DFT results

compound; case; theory; remark; result
a-InGaZnO (In:Ga:Zn = 2:1:1); "In atom (with a share of the trapped electrons; neighbours O at 2.14, 2.21, 2.25 and 2.40 Å; nearest metal Ga at 2.89 Å; 1.68 Å from the defect) at an O vacancy (charge 0; the missing O was bonded to 2 In and 1 Ga; nearest metals Ga at 1.6 Å, In at 1.7 Å, In at 2.2 Å, Zn at 3.8 Å and In at 3.9 Å)"; DFT-r2SCAN; "not checked against measurements; a learned potential made the glass; with the core hole its sign may differ"; "initial-state In 1s core-level binding energy shift relative to the In average in the defect-free film 0.62 eV; initial-state chemical shift of the In 1s XPS binding energy from the same atom's defect-free value 0.62 eV"
glassy Ga2O3; "O atom (bonded to 4 Ga; 2.90 Å from the defect) at an O vacancy (charge +2; the missing O was bonded to 3 Ga; nearest metals Ga at 2.3 Å, Ga at 2.4 Å, Ga at 2.7 Å, Ga at 3.0 Å and Ga at 3.3 Å)"; DFT-r2SCAN; "such values missed their lab check; a learned potential made the glass"; "electric quadrupole coupling constant C_Q of the O-17 nucleus 3.12 MHz; asymmetry parameter of the nuclear quadrupole interaction 0.53"